First-principles data

Formula, Symmetry, Functional, ΔE (vs. Aea2 phase) [meV/atom]
SO2, I41/amd, r2SCAN+D3(BJ), 1203